Computed values

Within r2SCAN, phosphorus trapped by the silicon vacancy in vanadium disilicide (VSi2) (P6222) (remark: not checked against measurements) is found to have a common logarithm of the vacancy content per matrix atom that puts half of the P in P–vacancy complexes at 100 °C of -86.6, a common logarithm of the vacancy content per matrix atom that puts half of the P in P–vacancy complexes at 400 °C of -48.4 and a common logarithm of the vacancy content per matrix atom that puts half of the P in P–vacancy complexes at 800 °C of -30.7.